First-principles data

* yttrium manganese copper carbide Y₂MnCuC (space group P4/mmm), neutral Cu vacancy defect, 30-atom cell: PBEsol (remark: not the ground state) density of states within about 0.4 eV of the Fermi energy 0.850 states/eV per atom, DOS spin polarization near EF -42.79 %, net spin magnetization integrated over the cell 8.704 μB, maximum atom-resolved spin moment 1.528 μB
* D019 Fe₃Ge (space group P6₃/mmc), Ru substitutional on Fe, 1 in 18: MS-B86bl density of states within about 0.4 eV of the Fermi energy 0.586 states/eV per atom, DOS spin polarization near EF -15.63 %, net spin magnetization integrated over the cell 38.53 μB, maximum atom-resolved spin moment 2.332 μB
* C₂GeV₄Zn (space group P6̄m2), (112̄0) surface plane, 4.4 Å film: HSE06 theoretical electronic band gap 0.0 eV
* magnesium aluminum bismuth oxide Mg₂AlBiO₆ (space group R3), neutral Mg vacancy defect (site 2 of 2), 40-atom cell: HSE06 theoretical maximum gap around the Fermi energy 1.511 eV, theoretical E_gap (HOMO-LUMO) 0.185 eV, net spin magnetization integrated over the cell 2 μB, maximum atom-resolved spin moment 0.429 μB
* Ti2W2C3 (space group C2/m): r2SCAN cell volume per atom 11 Å3/atom
* ruthenium platinum nickel silicide RuPt₄NiSi₄ (space group Pm): r2SCAN cell volume per atom 14 Å3/atom
* rubidium sodium lead arsenide RbNaPb₂As₂ (space group P3m1), (112̄0) surface plane, 6.4 Å film: PBEsol valence band maximum below the vacuum level 3.5 eV
* Pt₂SSe₇Sn₂ (space group P1), neutral Pt vacancy defect (next to 6 Se), 36-atom cell, from the pure elements: PET-OMAD-S (machine-learned potential) (remark: doubtful: it includes the strain energy of another functional's geometry) formation enthalpy 3.1 eV